PBEsol run on SrHfBi2Sb4 in P4/mmm finished: unit cell dimension a = 5.176 Å, c lattice constant = 8.111 Å, mass density = 8.947 g/cm^3, average nearest-neighbor distance ⟨d_NN⟩ = 3.226 Å, minimum first-shell coordination distance d_min of Sr = 3.426 Å, maximum distance from Sr to its first-shell neighbors = 4.056 Å